Calculated properties

When a La₁₀S₁₉(001) slab (P4₂/n, no. 86) is calculated with the study of adsorption in HSE06+D4 (starting from r²SCAN+rVV10's structures), the HSE06-D4 E_ad of O is 1.21 eV, the HSE06-D4 E_ad of S is 0.00 eV and the HSE06-D4 adsorption energy of O relative to that of S is 1.207 eV.
When a Hf₂TiN(101̄0) slab (P6₃/mmc, no. 194) is calculated with the study of adsorption in HSE06+D4 (starting from r²SCAN's structures), the HSE06-D4 E_ad of O is -3.723 eV.
When the (100) surface of Sc3TaRu4 (I4/mmm) is calculated with the study of adsorption in HSE06+D4 (starting from r²SCAN's structures), the HSE06-D4 E_ad of O is -2.29 eV.
We ran the study of adsorption in HSE06+D4 (starting from r²SCAN's structures) on a Ta₄CoBe(211) slab (P4/mcc, no. 124) and found that its HSE06-D4 E_ad of O is -2.95 eV.
When a HfCuGe(010) slab (Pnma, no. 62) is calculated with the study of adsorption in HSE06+D4 (starting from r²SCAN's structures), the HSE06-D4 E_ad of O is -2.703 eV.
When the (10-1) surface of BeHf6N4 (C2/m) is calculated with the study of adsorption in HSE06+D4 (starting from r²SCAN's structures), the HSE06-D4 E_ad of O is -2.712 eV.
When a W₂AlSi₃(001) slab (P4mm, no. 99) is calculated with the study of adsorption in HSE06+D4 (starting from r²SCAN's structures), the HSE06-D4 E_ad of O is -1.26 eV.
When a ZrNb₂C₃(010) slab (Immm, no. 71) is calculated with the study of adsorption in HSE06+D4 (starting from r²SCAN's structures), the HSE06-D4 E_ad of O is 0.08 eV.
When a rock-salt ZrN(100) slab (Fm3̄m, no. 225) is calculated with the study of adsorption in HSE06+D4 (starting from r²SCAN's structures), the HSE06-D4 E_ad of O is -0.93 eV.
We ran the study of adsorption in HSE06+D4 (starting from r²SCAN's structures) on the (10-11) surface of CaBe2P2 (P-3m1) and found that its HSE06-D4 E_ad of O is -0.03 eV, its HSE06-D4 E_ad of S is -0.70 eV and its HSE06-D4 adsorption energy of O relative to that of S is 0.666 eV.
When the (102) surface of Si2BP (I-42d) (slab: large) is calculated with the study of adsorption in HSE06+D4 (starting from r²SCAN's structures), the HSE06-D4 E_ad of O is -1.17 eV.
When the (102) surface of Zn3BeTe4 (I-42m) is calculated with the study of adsorption in HSE06+D4 (starting from r²SCAN+rVV10's structures), the HSE06-D4 E_ad of O is 0.82 eV, the HSE06-D4 E_ad of S is 0.27 eV and the HSE06-D4 adsorption energy of O relative to that of S is 0.551 eV.
When a Cr₃B₄(112) slab (Immm, no. 71) is calculated with the study of adsorption in HSE06+D4 (starting from r²SCAN's structures), the HSE06-D4 E_ad of O is -1.76 eV, the HSE06-D4 E_ad of N is -1.77 eV and the HSE06-D4 adsorption energy of N relative to that of O is -0.01 eV.
When an ordered PbSe₀.₅S₀.₅(101̄4) slab (R3̄m, no. 166) is calculated with the study of adsorption in HSE06+D4 (starting from r²SCAN+rVV10's structures), the HSE06-D4 E_ad of O is 2.17 eV, the HSE06-D4 E_ad of S is 0.52 eV and the HSE06-D4 adsorption energy of O relative to that of S is 1.646 eV.
When the (001) surface of Ti2NbGa (Cmcm) is calculated with the study of adsorption in HSE06+D4 (starting from r²SCAN's structures), the HSE06-D4 E_ad of O is -3.351 eV.
When a Pd₄Se(102) slab (P4̄2₁c, no. 114) is calculated with the study of adsorption in HSE06+D4 (starting from r²SCAN's structures), the HSE06-D4 E_ad of O is 1.75 eV.
When a Sc₂GeP(010) slab (Cmcm, no. 63) is calculated with the study of adsorption in HSE06+D4 (starting from r²SCAN's structures), the HSE06-D4 E_ad of O is -1.48 eV, the HSE06-D4 E_ad of S is -2.08 eV and the HSE06-D4 adsorption energy of O relative to that of S is 0.60 eV.
When a Sc₂Se₃(100) slab (Fddd, no. 70) is calculated with the study of adsorption in HSE06+D4 (starting from r²SCAN+rVV10's structures), the HSE06-D4 E_ad of O is 1.20 eV, the HSE06-D4 E_ad of S is -0.23 eV and the HSE06-D4 adsorption energy of O relative to that of S is 1.435 eV.
When a BaIrGe₃(100) slab (I4mm, no. 107) is calculated with the study of adsorption in HSE06+D4 (starting from r²SCAN's structures), the HSE06-D4 E_ad of O is -0.74 eV, the HSE06-D4 E_ad of C is 3.10 eV and the HSE06-D4 adsorption energy of C relative to that of O is 3.84 eV.
When an ordered InSb₀.₁₂₅As₀.₈₇₅(110) slab (F4̄3m, no. 216) is calculated with the study of adsorption in HSE06+D4 (starting from r²SCAN's structures) (remark: on one of two sides that nearly tie), the HSE06-D4 E_ad of O is 1.32 eV, the HSE06-D4 E_ad of S is 0.05 eV and the HSE06-D4 adsorption energy of O relative to that of S is 1.263 eV.
We ran the study of adsorption in HSE06+D4 (starting from r²SCAN's structures) on a CuAu-ordered GaAs₀.₅P₀.₅(112) slab and found that its HSE06-D4 E_ad of O is 0.76 eV, its HSE06-D4 E_ad of S is -0.01 eV and its HSE06-D4 adsorption energy of O relative to that of S is 0.766 eV.
When the (110) surface of La2GeSe (P4/mmm) is calculated with the study of adsorption in HSE06+D4 (starting from r²SCAN+rVV10's structures), the HSE06-D4 E_ad of O is -1.09 eV, the HSE06-D4 E_ad of S is -2.14 eV and the HSE06-D4 adsorption energy of O relative to that of S is 1.052 eV.
We ran the study of adsorption in HSE06+D4 (starting from r²SCAN+rVV10's structures) on an AgCdGaTe₃(310) slab (C222₁, no. 20) and found that its HSE06-D4 E_ad of O is 1.58 eV, its HSE06-D4 E_ad of S is 0.38 eV and its HSE06-D4 adsorption energy of O relative to that of S is 1.20 eV.
We ran the study of adsorption in HSE06+D4 (starting from r²SCAN's structures) on the (10-4) surface of Pd7Se2 (P21/c) and found that its HSE06-D4 E_ad of O is 2.15 eV.